Simulation summary

Within r2SCAN meta-GGA, SnP$_{2}$O$_{7}$(01-12) surface [R-3] is found to have an ionization energy of 8.34 eV. Within r2SCAN meta-GGA, NiCa$_{3}$Si$_{6}$ [R3m] is found to have a net magnetic moment of 0.00 μB/atom. BeZnGe2Sb4 [I-42m] was studied in r2SCAN meta-GGA, where its formation energy equals -0.01 eV/atom. NiTiGe(0001) surface [P3m1] (non-spin-polarized) was studied in r2SCAN meta-GGA, where its surface energy equals 1.91 J/m2. Within r2SCAN meta-GGA, AlGaScFeN$_{4}$ [P3m1] is found to have a density of 4.69 g/cm³ and an energy above competing phases of 89 meV/atom. Within HSE06 hybrid DFT, ReMg$_{6}$O$_{8}$ [Fm-3m] is found to have a calculated band gap of 3.07 eV. Co$_{5}$SiP$_{2}$ [P1] was studied in r²SCAN+rVV10 (remark: the magnetic order is undecided), where its largest atomic moment equals 0.75 μB. Within r2SCAN meta-GGA, ScNiCuAl [F-43m] is found to have a density of 5.72 g/cm³, an energy above competing phases of 20 meV/atom, a cohesive energy of 4.55 eV/atom and a states at Fermi level of 0.55 per eV per atom. Within r²SCAN+rVV10, CuAuSeO4 [P1] is found to have a largest atomic moment of 0.69 μB, a size of the spin polarisation at Fermi level of 1 % and a lead of parallel spins over the best other order of -13 meV per magnetic atom. BeNa$_{2}$B$_{2}$O$_{5}$ [P2$_{1}$] was studied in r2SCAN meta-GGA, where its bulk modulus equals 105 GPa. Within derived from diffusion Monte Carlo on cohesion (with LDA's fixed nodes) and from the RPA on formation and cohesion (on r²SCAN's orbitals), AlAsO4 [I-4] is found to have a shortfall of the RPA's cohesive energy of 0.27 eV per atom. beta-LiUO$_{6}$As [P-1] was studied in r2SCAN meta-GGA, where its density equals 5.29 g/cm³, its energy above competing phases equals -7 meV/atom and its cohesive energy equals 5.41 eV/atom. In$_{2}$PdSe$_{4}$ [P4/mcc] was studied in r²SCAN+rVV10, where its calculated least direct gap equals 1.00 eV. Ag4WTe4 [P-1] was studied in r²SCAN+rVV10, where its volume equals 24.0 Å³/atom. RuNi$_{3}$Sb$_{3}$ [P6$_{3}$/mmc] was studied in r²SCAN+rVV10, where its net magnetic moment equals 0.00 μB/atom. Within r²SCAN+rVV10, WHf$_{2}$O$_{7}$ [P2$_{1}$] is found to have a calculated band gap of 1.34 eV. Within r2SCAN meta-GGA, SnAl$_{2}$Si$_{2}$ [I4$_{1}$/amd] is found to have a volume of 24.4 Å³/atom. Within r2SCAN meta-GGA, Ga$_{2}$InGe$_{3}$ [Imm2] is found to have a volume of 23.1 Å³/atom. Within r²SCAN+U, Fe$_{2}$Si$_{2}$O$_{7}$ [Aea2] is found to have a gain of a spin spiral over the lowest collinear order of 7.5 meV per magnetic atom and an angle from collinear of the spiral's nearest spins that turn of 85 °. Within r2SCAN meta-GGA, MgPtSn2 [P-3m1] is found to have a volume of 24.5 Å³/atom. ThVO4 [P21/c] was studied in HSE06 hybrid DFT, where its formation energy equals -3.24 eV/atom. Sr$_{6}$Ge [C2/m] was studied in r2SCAN meta-GGA, where its volume equals 46.6 Å³/atom. Al$_{9}$Ga$_{6}$RhSc$_{16}$ [Fm-3m] was studied in r2SCAN meta-GGA, where its shear modulus equals 39 GPa and its Young's modulus equals 102 GPa. WB$_{4}$ [P6$_{3}$/mmc] was studied in r2SCAN meta-GGA, where its density equals 9.13 g/cm³, its energy above competing phases equals 8 meV/atom, its cohesive energy equals 6.79 eV/atom and its states at Fermi level equals 0.09 per eV per atom. Within r²SCAN+D4, La$_{4}$SbO$_{4}$I [P2/m] is found to have a volume of 22.7 Å³/atom. MnLaSrSbO$_{6}$ [Pc] was studied in r²SCAN+U, where its volume equals 13.3 Å³/atom. Au$_{5}$Ru$_{3}$ [P-3m1] was studied in r2SCAN meta-GGA, where its net magnetic moment equals 0.00 μB/atom. Within r2SCAN meta-GGA, ordered CuI$_{0.5}$Br$_{0.5}$ [C2/m] is found to have a density of 4.83 g/cm³, an energy above competing phases of 11 meV/atom and a cohesive energy of 2.88 eV/atom. RaTe$_{3}$ [P-42$_{1}$m] was studied in r²SCAN+rVV10, where its shear modulus equals 19 GPa and its Young's modulus equals 46 GPa. Within r2SCAN meta-GGA, Hf$_{3}$MgNaN$_{5}$ [Cm] is found to have a shear modulus of 136 GPa and a Young's modulus of 328 GPa. Within r²SCAN+rVV10, epsilon-Bi$_{2}$O$_{3}$ is found to have a formation energy of -1.33 eV/atom. Measurements on Bi2O3 (P21/c) find a formation enthalpy of -577 kJ/mol (298 K). Within GGA-PBEsol, AlCo$_{8}$Si$_{4}$(11-20) surface [R-3m] is found to have a surface energy of 2.01 J/m2.